When a neutral vacant tin site in a sheet of BiSbSnTe$_{4}$ (28-site supercell, all Δμ = 0 relative to the elemental phases) is calculated with DFT-PBE, the formation energy E$_{f}$ is 1.48 eV. We ran DFT-r2SCAN on a neutral platinum-on-selenium antisite in PtS$_{2}$Se$_{2}$Sn (P2/m, #10) (24-site supercell, all Δμ = 0 relative to the elemental phases) (remark: doubtful: it includes the strain energy of another functional's geometry) and found that its formation energy E$_{f}$ is 1.40 eV. When a neutral vacant tungsten site in MoPt2-type Pt$_{2}$W (supercell size: 27 atoms, chemical potential limit: Pt-rich) is calculated with r2SCAN+SOC (remark: doubtful: it includes the strain energy of another functional's geometry), the formation energy E$_{f}$ is 1.37 eV. We ran MACE-MPA-0 (machine-learned potential) on a neutral Ti vacancy in ZrTiN2 (P4/mmm) (32-atom cell, from the pure elements) and found that its formation energy E$_{f}$ is 2.52 eV. We ran MACE-MPA-0 (machine-learned potential) on a neutral vacant oxygen site (next to 2 Si) in HfO$_{4}$Si (Cmmm, #65) (24-site supercell, all Δμ = 0 relative to the elemental phases) and found that its formation energy E$_{f}$ is 5.68 eV. When a neutral vacant cadmium site in ordered Cd$_{0.5}$Mg$_{0.5}$S (P3m1, #156) (36-site supercell, all Δμ = 0 relative to the elemental phases) is calculated with DFT-r2SCAN (remark: doubtful: it includes the strain energy of another functional's geometry), the formation energy E$_{f}$ is 4.78 eV. When a neutral vacant sulfur site in spinel MgS$_{4}$Sc$_{2}$ (28-site supercell, all Δμ = 0 relative to the elemental phases) is calculated with DFT (LDA) (remark: doubtful: the cell isn't fully relaxed), the formation energy E$_{f}$ is 4.29 eV. When a neutral H interstitial in TaSSe (P63mc) (24-atom cell, from the pure elements) is calculated with SevenNet-0 (machine-learned potential) (remark: doubtful: it includes the strain energy of another functional's geometry), the formation energy E$_{f}$ is 1.02 eV. When neutral hydrogen in an interstitial position in Cu$_{3}$In$_{2}$O$_{6}$Sc (C2/m, #12) (36-site supercell, all Δμ = 0 relative to the elemental phases) is calculated with DFT-PBE (remark: doubtful: it includes the strain energy of another functional's geometry), the formation energy E$_{f}$ is 0.77 eV. We ran DFT-PBEsol on a neutral vacant zinc site in ordered Mg$_{0.5}$Zn$_{0.5}$Te (P3m1, #156) (36-site supercell, all Δμ = 0 relative to the elemental phases) and found that its formation energy E$_{f}$ is 2.58 eV. When a neutral Ru vacancy (next to 8 Ru) in Ru3Al (Fm-3m) (32-atom cell, Al-rich) is calculated with PET-OMat-S (machine-learned potential), the formation energy E$_{f}$ is 0.67 eV. We ran DFT-PBEsol on a neutral vacant carbon site (next to 6 Ta) in AlCTaTi (P$\bar{3}$m1, #164) (32-site supercell, all Δμ = 0 relative to the elemental phases) and found that its formation energy E$_{f}$ is 2.74 eV. When a neutral vacant molybdenum site in MoS$_{4}$Ta (P$\bar{6}$m2, #187) (24-site supercell, all Δμ = 0 relative to the elemental phases) is calculated with DFT (LDA) (remark: doubtful: it includes the strain energy of another functional's geometry), the formation energy E$_{f}$ is 7.00 eV. We ran vdW-DF2 on a neutral N interstitial in IrCu2 (P-3m1) (under -1.5% of biaxial strain in the (0001) plane ({111} on the underlying cubic axes), 27-atom cell, Cu-rich) (remark: doubtful: it includes the strain energy of another functional's geometry) and found that its formation energy E$_{f}$ is 3.02 eV. We ran DFT-PBEsol on a neutral Ge vacancy (site 2 of 7) in Ge7Si (Pmn21) (32-atom cell, Ge-rich) (remark: doubtful) and found that its formation energy E$_{f}$ is 2.59 eV. We ran vdW-DF-cx on a neutral vacant oxygen site (next to 1 Nb and 1 Ti) in Ba$_{2}$NbO$_{6}$Ti (P4/mmm, #123) (30-site supercell, all Δμ = 0 relative to the elemental phases) (remark: doubtful: it includes the strain energy of another functional's geometry) and found that its formation energy E$_{f}$ is 6.79 eV. We ran DFT-PBE on a neutral rhodium-on-lithium antisite in Ga$_{4}$Li$_{2}$PtRh (R$\bar{3}$m, #166) (32-site supercell, all Δμ = 0 relative to the elemental phases) and found that its formation energy E$_{f}$ is -0.10 eV. When a neutral Ge-on-Si antisite (site 4 of 7) in Ge5Si7 (P3m1) (48-atom cell, Si-rich) is calculated with PET-OMat-S (machine-learned potential), the formation energy E$_{f}$ is -0.05 eV. When neutral interstitial silicon in ordered PtGe$_{0.5}$Si$_{0.5}$ (Pm, #6) (32-site supercell, all Δμ = 0 relative to the elemental phases) is calculated with PET-OMat-S (machine-learned potential), the formation energy E$_{f}$ is 2.83 eV. We ran MACE-MPA-0 (machine-learned potential) on a neutral vacancy in hcp Cu (P6$_{3}$/mmc, #194) (36-site supercell, all Δμ = 0 relative to the elemental phases) and found that its formation energy E$_{f}$ is 1.06 eV. Experiment gives Cu (Fm-3m) a vacancy formation energy of 1.28 eV (monovacancy). We ran DFT-PBE on a neutral zirconium-on-lead antisite (site 1 of 2) in O$_{9}$Pb$_{3}$Ti$_{2}$Zr (Pmm2, #25) (30-site supercell, all Δμ = 0 relative to the elemental phases) and found that its formation energy E$_{f}$ is -2.23 eV. When a neutral vacant silicon site in ordered Si$_{0.5}$Ge$_{0.5}$O$_{2}$ (P$\bar{4}$m2, #115) (24-site supercell, all Δμ = 0 relative to the elemental phases) is calculated with rev-vdW-DF2, the formation energy E$_{f}$ is 13.84 eV. When a neutral Mo vacancy in TaWMo2 (Fm-3m) (32-atom cell, from the pure elements) is calculated with r2SCAN+rVV10 (remark: doubtful: it includes the strain energy of another functional's geometry), the formation energy E$_{f}$ is 3.83 eV. We ran DFT-PBEsol on a neutral vacant nitrogen site (next to 6 Ti) in InN$_{4}$Ti$_{3}$ (Pm$\bar{3}$m, #221) (32-site supercell, all Δμ = 0 relative to the elemental phases) and found that its formation energy E$_{f}$ is 2.08 eV.